r2SCAN gives Ag3Au2Ca (space group Imm2) a computed band gap of 0.00 eV. DD-RSH-CAM predicts that scheelite-type O4SiZr has a computed band gap of 7.51 eV. When O4SiZr (amorphous) is measured, the band gap is 6.0 eV. WC predicts that Sb2SeY3 (space group P-3m1) has a computed band gap of 0.00 eV. HSE06 predicts that MgPb2SnTe4 (space group R-3m) has a computed band gap of 0.70 eV. WC predicts that hexagonal GeMn3 (biaxially strained by +2.4% in the (0001) plane) has a computed band gap of 0.00 eV. In experiments on unstrained GeMn3 (phase not stated), the band gap is 0 eV (a metal, no gap). optB86b-vdW gives Au2InMg4 (space group R-3m) a computed band gap of 0.00 eV. HSE06 predicts that Zn4Se3Te (space group P3m1) has a computed band gap of 1.53 eV. HSE06 predicts that Au3In2Mg (space group P-3m1) has a computed band gap of 0.00 eV. HSE06 predicts that YCu2Al3 (space group P6/mmm) has a computed band gap of 0.00 eV. PBEsol gives CoMn3B2 (space group Fmm2) a computed band gap of 0.00 eV. HSE06 gives LiNaO (space group Cmmm) a computed band gap of 3.00 eV. PBE0-1/3 predicts that Mg2O4Pt (space group Cmmm) has a computed band gap of 5.44 eV. HSE12 gives Rh (space group R-3m) a computed band gap of 0.00 eV. In experiments on Rh (Fm-3m), the band gap is 0 eV (a metal, no gap). PBEsol+U predicts that RhY3Zn2 (space group P4/mmm) has a computed band gap of 0.00 eV. r2SCAN-L predicts that TiIr4Al3 (space group I4/mmm) has a computed band gap of 0.00 eV. HSE06 gives BGa2NP2 (space group Cm) a computed band gap of 1.00 eV.